We ran LDA on the (010) surface of RhPtGe2 (Pmn21) (5.5 Å film) and found that its vacuum work function is 5.01 eV.

When a neutral indium vacancy defect (v<sub>In</sub>) in CoPdAu<sub>2</sub>In (P3m1) (30-atom simulation cell) is calculated with HSE03, the D(E) averaged from about 0.4 eV below to about 0.4 eV above E<sub>F</sub> is 0.376 states/eV per atom, the spin polarisation of the electronic states near the Fermi level is -0.30 %, the net spin magnetic moment per cell is 0.343 μ_B and the maximum atom-resolved spin moment is 2.234 μ_B.

When the (100) surface of Mn3Zn2Ga2 (C2/m) (9.0 Å film) is calculated with PBEsol, the γ<sub>surf</sub> is 1.54 J/m^2.

We ran PBEsol on a bismuth-on-tantalum substitution (Bi<sub>Ta</sub>) (site 4 of 4) in a sheet of Ta<sub>4</sub>WSe<sub>10</sub> (1-in-8 replacement) and found that its substitutional energy is 3.26 eV.